First-principles data

CH$_{2}$CH$_{2}$OH adsorbed on Br-precovered Mo(110) with 5.3 Br atoms per nm², surface cell area 1.12 nm²; rev-vdW-DF2 (remark: the layer rearranges into a higher form than its reference, and a lower one may exist); nearest surface Mo distance from adsorbate C: 2.36 Å; nearest surface Mo distance from adsorbate H: 2.09 Å; nearest surface Mo distance from adsorbate O: 2.20 Å; longest intra-adsorbate C-H bond length: 1.14 Å; C-C bond length of the adsorbed species: 1.51 Å; adsorbate C–O bond length: 1.46 Å